Calculated properties

1. a-Si3N4 surface bearing 4.3 NH2 groups and 4.3 NH groups per nm², tricarbonyl(cycloheptatriene)molybdenum adsorbed, cell footprint 1.16 nm²: r²SCAN+rVV10 (remark: one patch of a glass that a learned potential made; the slab has a lower form) Δμz of the cell on adsorption, with z along the outward normal and positive meaning positive end outward -0.39 e Å, ΔZPE for adsorption 0.02 eV, entropy change on adsorption (harmonic approximation, 250 °C, 1 bar) -189 J/(mol K)
2. rhombohedral ZnInGaO4 (space group R3m, No. 160), As at an interstitial site (As_i): r²SCAN with HSE06 band edges (remark: a lower state may be missing; an unsure finite-size correction; the host's gap may be too narrow) (+3/+1) CTL above the VBM 2.38 eV, (+3/+1) CTL below the CBM 0.65 eV
3. non-crystalline Ga-Zn oxide of metal composition Ga:Zn = 1:1, Ga atom (bonded to 5 O; 3.78 Å from the defect) at an O vacancy (charge +2; the missing O was bonded to 1 Ga and 3 Zn; nearest metals Ga at 2.5 Å, Zn at 2.6 Å, Zn at 2.7 Å, Zn at 2.8 Å and Ga at 3.6 Å): LAK on r²SCAN geometries (remark: such values missed their lab check; a learned potential made the glass; includes a lasting rearrangement of the glass) NQCC C_Q for Ga-71 13.1 MHz
4. hydrogenated amorphous silicon carbonitride (a-SiCN:H, 21 at.% H, Si46N32C26H28 cell), reaction Si-N + NH3 → Si-NH2 + H-N of one molecule with one Si-N bond, local environment of one typical 1.73 Å bond: 1 H, 2 N and 1 C around the attacked Si, 3 Si around the departing N, with angles of 123° and 126° to the bond at the latter: r²SCAN+rVV10 (remark: the glass is a bond-switching model; other bonds change too; this glass's gap and easiest reactions may be those of defects) ZPE correction to the energy of the reactant complex (relative to the isolated molecule and pristine glass) 0.19 eV
5. clean Ge(100) surface in the p(2×2) buckled-dimer reconstruction, etch step CH3F(g) → CH3 (on 1 Ge) + F (on 1 Ge) (CH3F breaking its C-F bond), simulation cell with a 1.28 nm² cross-section parallel to the surface: HSE06-D3(BJ)//r²SCAN+rVV10 (remark: not checked against measurements) intrinsic barrier from the adsorbed state 0.68 eV, ΔETS (relative to the separated reactants) 0.33 eV, activation barrier in the reverse direction 2.47 eV, overall activation energy, taken as the largest climb from any state to a later one 0.68 eV
6. YCd3 (space group Fm-3m), r2SCAN structure: r²SCAN+SOC ρ₀λ figure of merit in the constant-mean-free-path approximation 15.5 ×10⁻¹⁶ Ω m²
7. the gas-phase ion-pair formation e⁻ + InF(NH2)2 → In(NH2)2⁺ + F⁻ + e⁻: PBE0-D3(BJ)//ωB97X-D3(BJ) (remark: not checked against measurements) thermochemical threshold Eth(0 K) 8.16 eV
8. MoOCl3 on Si-terminated h-MoSi2(10-11): r²SCAN+rVV10//rev-vdW-DF2 (remark: the same calculation in rev-vdW-DF2 missed its lab check; some starts fell apart, so it may be short-lived) adsorption energy, with more negative values meaning stronger binding -3.26 eV, formation energy (reference phases: Mo(s), HCl(g), H2O(g), H2(g)) -3.73 eV
9. clean (110)-oriented RuAl surface, surface Al atom (bonded to 6 Ru and 2 Al, and to Ta of the adsorbate; 0.3 Å below the adsorbate-free surface's top heavy atom) beside intact adsorbed TaCl5, θ = 1.00 nm⁻²: r²SCAN ΔSCF on r²SCAN+rVV10 geometries (remark: its lab check passed, but had no case like this; at best metastable, as a reacted form is lower) XPS chemical shift of Al 2p3/2 from the substrate component -0.30 eV, initial-state contribution to the Al 2p3/2 core-level shift relative to the substrate peak -0.19 eV, relaxation contribution to the Al 2p3/2 chemical shift with respect to the substrate peak -0.11 eV
10. surface reaction TiCl4* + AlI2* → AlClI2* + TiCl3* on the Al-terminated γ-TiAl(110) surface: rev-vdW-DF2 (remark: this method missed its lab check; further bonds break past the saddle) Ea relative to separately adsorbed reactants 0.46 eV
11. 4H-SiC, complex of a B dopant on a C site and a F dopant on a C site (B_C–F_C), 4H polytype, charge +2, Cs symmetry, local vibrational mode: the highest of 2, mainly a stretch of Si-B: r2SCAN (remark: may lie within the host's longitudinal optical band) fraction of the mode's kinetic energy localized on the defect's B atom 0.60, squared amplitude of the normalized mass-weighted eigenvector on a Si atom 1.84 Å from the defect B 0.13, vibration angle of the defect's B atom with respect to the c-axis 29 degrees
12. reaction Ti(CH3NCH2)(N(CH3)2)* → Ti(N(CH3)2)* + CH3NCH2* on Si-terminated C54-TiSi2(111): harmonic transition-state theory on RPBE//rev-vdW-DF2 log₁₀ of the forward rate constant kf (s⁻¹) at 200 °C 5.8, log₁₀ of the forward rate constant kf (s⁻¹) at 300 °C 7.0, log₁₀ of the forward rate constant kf (s⁻¹) at 400 °C 7.8, log₁₀(k_−1/s⁻¹), reverse step, per site with θ = 1 for each reacting adsorbate, T = 300 °C 3.5
13. polar orthorhombic (Pca21) Hf0.5Zr0.5O2, (001) film with εxx = εyy = +1% in the film plane, one Hf16Zr16O64 SQS supercell, homogeneous reversal, former spacer layers carrying the polarization afterwards and former polar layers acting as spacers: HSE06 on r²SCAN+rVV10 geometries calculated Eg (at the transition state) 6.01 eV
14. Ni2Si (space group Pnma), Si vacancy: PBEsol + dilute-defect thermodynamics with r²SCAN vibrations (remark: the same calculation in r2SCAN missed its lab check on diffusion in compounds) log10 of the equilibrium defect concentration per lattice site at 400 °C in the stoichiometric crystal -9.5, lg cd at thermal equilibrium, 400 °C, +0.2 at.% Ni off stoichiometry, cd per lattice site -6.3, lg cd at thermal equilibrium, 400 °C, +0.2 at.% Si off stoichiometry, cd per lattice site -18.2
15. antiparallel HfS2 homobilayer with the stacking sequence AbC AcB, biaxial strain ε = +2%, site order: bottom to top, uppercase = anion: HSE06 on r²SCAN+rVV10 geometries (remark: not checked against measurements) E_VBM(Γ) − E_vac (top side) -7.140 eV, layer 1 contribution to the VBM (layers counted from the bottom) 53 %, layer 2 contribution to the VBM (layers counted from the bottom) 47 %, conduction band edge at M with respect to the vacuum level above the slab -4.855 eV, contribution of layer 1 from the bottom to the conduction band minimum 48 %, contribution of layer 2 from the bottom to the conduction band minimum 52 %
16. Li2Tl (space group Cmcm), r2SCAN structure, axes a < c < b: HSE06 + Boltzmann transport with a constant mean free path (remark: the same calculation in r2SCAN missed its lab check) ordinary low-field Hall coefficient RH for B ∥ a at 295 K (negative for electrons) 2.73 ×10⁻¹⁰ m³/C, 295 K ordinary Hall coeff. (low field, B along b, − for electrons, + for holes) 1.83 ×10⁻¹⁰ m³/C, low-field ordinary Hall coefficient RH at 295 K for B ∥ c 0.915 ×10⁻¹⁰ m³/C, orientation-averaged normal Hall coefficient at 295 K (low field, negative for n-type conduction) 1.82 ×10⁻¹⁰ m³/C
17. polar o-phase (Pca21) HfO2 (101) film with 8 layers of metal ions and vacuum on both sides, c as the polar axis, uptake of 4 H2O per surface plus transfer of 1 H⁺ from the positive to the negative surface, cell area 36 Å²: r²SCAN+rVV10 (remark: not checked against measurements) mean Bader charge of H2O bound to no cations (at the polarization's negative face) 0.00 e, ⟨d(M–H2O)⟩ for H2O bound to 1 cation on the P− face 2.32 Å, mean Bader charge on H2O bonded to 1 cation at the negative polar face 0.00 e
18. Ge_Ir defect 3.8 Å below the Ir(100) surface: r²SCAN+rVV10 on rescaled rev-vdW-DF2 geometries (remark: the same calculation in rev-vdW-DF2 missed its lab check on pure metals; the real surface reconstructs, unlike this one) formation energy of substitutional Ge on the Ir site (referenced to the elemental solids) 0.48 eV
19. orthorhombic Si2ON2 (space group Cmc2_1, No. 36), K at an interstitial site (K_i): r2SCAN (remark: this charge state isn't settled; may be far off, from a poor partition) QTAIM charge of the K atom with the defect in the -1 charge state 0.77 e, QTAIM charge of the K atom with the defect in the -2 charge state 0.79 e
20. clean Cu(111), reaction RuCp2 → Ru(C5H5)* + C5H5* (RuCp2 = bis(cyclopentadienyl)ruthenium), cell footprint 0.88 nm², gas pressure set to 10 Pa: transition-state theory on rev-vdW-DF2//r²SCAN+rVV10 (remark: this method missed its lab check on sticking probabilities; the saddle may be that of another motion; with estimated vibrations) log₁₀ of the net reaction rate per surface site (s⁻¹) at 150 °C, side reactions ignored -24.0, log₁₀ of the net reaction rate per surface site (s⁻¹) at 250 °C, side reactions ignored -19.4, log₁₀ of the net reaction rate per surface site (s⁻¹) at 350 °C, side reactions ignored -16.2, log₁₀ of the net reaction rate per surface site (s⁻¹) at 450 °C, side reactions ignored -13.8
21. gas-phase reaction PF3 + NH3 → PF2(NH2) + HF: transition-state theory on PBE0-D3(BJ) (remark: not checked against measurements; the barrier from the reactants' complex may be much higher) log10 of the rate per molecule in s⁻¹ at a co-reactant partial pressure of 100 Pa and 200 °C -8.3, log10 of the rate per molecule in s⁻¹ at a co-reactant partial pressure of 100 Pa and 300 °C -6.3, log10 of the rate per molecule in s⁻¹ at a co-reactant partial pressure of 100 Pa and 400 °C -4.9
22. adsorbate-free Si(001)-(2×1) strained biaxially by +3.0% in the surface plane, reaction SiH4(g) → SiH3* + H* (dissociative adsorption) at the two atoms of one dimer (bare Si and bare Si), cell cross-section 2.51 nm² parallel to the surface: r²SCAN+rVV10 (remark: this method missed its lab check on barriers) forward reaction barrier from the adsorbed state 0.16 eV, energy of the transition state above the separated reactants -0.24 eV, ΔE‡_rev 2.10 eV
23. decomposition of adsorbed CHCC to adsorbed CH and adsorbed C2 on Al/Co-terminated CoAl(110): harmonic transition-state theory on r²SCAN+rVV10//rev-vdW-DF2 (remark: the same calculation in rev-vdW-DF2 missed its lab check on barriers; the program warned about an electronic state; the energy of spin polarization is rev-vdW-DF2's; the barrier may be too low, as DFT didn't follow the whole path; the slab's lower magnetic state isn't used) log₁₀(k_−1/s⁻¹), reverse step, per site with θ = 1 for each reacting adsorbate, T = 300 °C 5.4
24. all-amorphous Al2O3-on-SiO2 stack, Al atom (bonded to 4 O at 1.71 to 1.86 Å; 2.3 Å from the defect's centre; 2.8 Å into the amorphous Al2O3 from the interface) at interstitial H (charge +1; 4.0 Å into the amorphous Al2O3 from the interface) in a stack: PBEsol ΔSCF on HSE06 geometries (remark: atoms' shifts narrowly missed their lab check; one small model of the interface; the frozen core made Al's shifts 12% off in test molecules) EB(Al 2p, with defect) − EB(Al 2p, same atom without defect) 1.37 eV, contribution of initial-state effects to the aluminum 2p XPS shift compared with the same atom without the defect 1.36 eV, final-state (screening) contribution to the Al 2p binding energy shift relative to the same atom in the defect-free structure 0.01 eV